DFT results

Crystal	System	Functional	Remark	Minimum Ni–Al bond length [Å]	Longest Ni–Al bond length [Å]	min. Ni-Ni bond distance [Å]	Length of the longest nickel–nickel bond [Å]	Surface–adsorbate Ni–Si bond length [Å]	Surface–adsorbate Ni–I bond length [Å]
bare NiAl(110) surface	surface Ni atom (bonded to 6 Al and 4 Ni, and to Si and I of the adsorbate; level with the adsorbate-free surface's top heavy atom; one of 2 alike) beside intact adsorbed SiH2I2, areal coverage of 1.08 per square nanometer	r²SCAN+rVV10	partly dissociated, with a bond stretched by over 18%	2.48	2.60	2.67	2.95	2.29	2.73